Computed values

- PbCd<sub>5</sub>Se<sub>2</sub>S<sub>3</sub>Te [No. 8]: PET-OMat-S+D3(BJ) (machine-learned potential) formation enthalpy -0.5 eV atom⁻¹
- BiSb<sub>3</sub>Se<sub>2</sub>Te<sub>4</sub> [No. 8], 2D sheet, 1 monolayer: PBE0@PBE theoretical band gap 1.6 eV